First-principles data

[DFT (PBEsol)] ScCa2TaO6 (space group Pmm2), in the ScPb2TaO6 lattice: mean distance to the nearest neighbour = 2.028 Å, mean distance from the Ca site to its 6 nearest neighbours = 2.540 Å